Computed values

ZrTi2N3 (space group P-3m1), neutral N vacancy defect (Vac(N)) (site 2 of 4), 48 atoms per supercell, pure elements as reference / PET-MAD-S 1.6 (machine-learned potential) / defect formation enthalpy ΔHf 2.7 eV
Sb6STe8 (space group Cm), neutral Te vacancy (site 5 of 5), 30-atom cell, from the pure elements / LDA (remark: doubtful: it includes the strain energy of another functional's geometry) / defect formation enthalpy ΔHf 1.9 eV
ordered Sn0.4375Ge0.125Si0.4375 (space group P2), neutral antisite Sn on the Ge sublattice (Sn(Ge)), 32 atoms per supercell, pure elements as reference / r2SCAN+rVV10 (remark: doubtful: it includes the strain energy of another functional's geometry) / defect formation enthalpy ΔHf 0.0 eV
Sc2TeSe (space group R-3m), neutral Te vacancy, 28-atom cell, from the pure elements / r2SCAN / defect formation enthalpy ΔHf 3.6 eV
Pd2SnSe3 (space group P-3), neutral Pd vacancy defect (Vac(Pd)) (next to 4 Se and 2 Sn), 36 atoms per supercell, pure elements as reference / GAM (remark: doubtful: it includes the strain energy of another functional's geometry) / defect formation enthalpy ΔHf 0.0 eV
CdRhF6 (space group R-3), neutral O interstitial, 32-atom cell, from the pure elements / PBEsol / defect formation enthalpy ΔHf 1.5 eV
Ge2Sb4STe7 (space group Pm), neutral Sb vacancy (site 1 of 4), 28-atom cell, from the pure elements / vdW-DF-C09 (remark: doubtful: it includes the strain energy of another functional's geometry) / defect formation enthalpy ΔHf 1.6 eV
Sc6PtSe2 (space group P-62m), neutral Se self-interstitial (Se(i)), 27 atoms per supercell, pure elements as reference / r2SCAN / defect formation enthalpy ΔHf -0.2 eV
Ag2ZnSiTe4 (space group I-42m), neutral Ag vacancy defect (Vac(Ag)), 32 atoms per supercell, pure elements as reference / LDA (remark: doubtful: it includes the strain energy of another functional's geometry) / defect formation enthalpy ΔHf 0.4 eV
ordered In0.5Al0.5As (space group Amm2), neutral antisite Al on the As sublattice (Al(As)) (next to 1 Al, 1 As and 2 In), 48 atoms per supercell, pure elements as reference / HSE06 (remark: doubtful: it includes the strain energy of another functional's geometry) / defect formation enthalpy ΔHf -0.2 eV
ordered Mg0.25Cd0.5Zn0.25S (space group R3m), neutral antisite Zn on the Mg sublattice (Zn(Mg)), 32 atoms per supercell, pure elements as reference / optB88-vdW (remark: doubtful: it includes the strain energy of another functional's geometry) / defect formation enthalpy ΔHf 1.5 eV
TiMnO4 (space group Cccm), neutral Ti-on-Mn antisite, 36-atom cell, from the pure elements / MS1 (remark: doubtful: it includes the strain energy of another functional's geometry) / defect formation enthalpy ΔHf -3.3 eV
CaY2HfP4 (space group P2/m), neutral antisite Hf on the Y sublattice (Hf(Y)) (site 1 of 2), 32 atoms per supercell, pure elements as reference / r2SCAN / defect formation enthalpy ΔHf 1.4 eV
Ba2Mg3Al (space group R-3m), neutral Mg-on-Ba antisite, 24-atom cell, from the pure elements / LAK (remark: doubtful: it includes the strain energy of another functional's geometry) / defect formation enthalpy ΔHf 0.9 eV
Ga4Al3P4As3 (space group R3m), neutral antisite As on the Ga sublattice (As(Ga)) (site 3 of 4), 42 atoms per supercell, pure elements as reference / r2SCAN / defect formation enthalpy ΔHf 2.7 eV
ordered SnS1.5Se0.25Te0.25 (space group R3m), neutral antisite Te on the S sublattice (Te(S)) (site 1 of 2), 24 atoms per supercell, pure elements as reference / SCAN+rVV10 (remark: doubtful: it includes the strain energy of another functional's geometry) / defect formation enthalpy ΔHf 0.9 eV
double perovskite Cs2NaSbCl6 (space group Fm-3m), neutral Cl vacancy, 40-atom cell, from the pure elements / PBEsol / defect formation enthalpy ΔHf 2.8 eV
SrRh2P2 (space group I4/mmm), neutral antisite P on the Rh sublattice (P(Rh)), 25 atoms per supercell, pure elements as reference / HSE06 (remark: doubtful: it includes the strain energy of another functional's geometry) / defect formation enthalpy ΔHf 2.6 eV
W3Mo3Ni2 (space group P4mm), neutral W vacancy (next to 4 Mo, 4 Ni and 4 W), 32-atom cell, from the pure elements / mBEEF (remark: doubtful: it includes the strain energy of another functional's geometry) / defect formation enthalpy ΔHf 2.6 eV
TiPtAuCu (space group I-4m2), neutral Au vacancy defect (Vac(Au)), 32 atoms per supercell, pure elements as reference / r2SCAN / defect formation enthalpy ΔHf 1.4 eV
Ga4AlN4P (space group Imm2), neutral P vacancy defect (Vac(P)), 50 atoms per supercell, pure elements as reference / MS-PBEl (remark: doubtful: it includes the strain energy of another functional's geometry) / defect formation enthalpy ΔHf -0.7 eV
BeAl2Te4 (space group I-4), neutral Al vacancy defect (Vac(Al)) (site 2 of 2), 35 atoms per supercell, pure elements as reference / r2SCAN / defect formation enthalpy ΔHf 2.8 eV
IrPd3In4 (space group P4/mmm), neutral Pd-on-In antisite (next to 6 In, 4 Ir and 4 Pd), 32-atom cell, from the pure elements / PBEsol / defect formation enthalpy ΔHf 0.5 eV
In3Au4Sb3Bi2 (space group Cm), neutral Au vacancy (next to 3 Bi and 5 Sb), 36-atom cell, from the pure elements / WC (remark: doubtful: it includes the strain energy of another functional's geometry) / defect formation enthalpy ΔHf 0.2 eV